Calculated properties

[r²SCAN+D3(BJ)-ATM] HgZnCdSe3 (Cc), uniaxially strained by -1% along [010]: average volume per atom = 26.4 Å^3/atom
[rVV10] PdSiSO2 (Pmma), at 4 GPa: average volume per atom = 11.9 Å^3/atom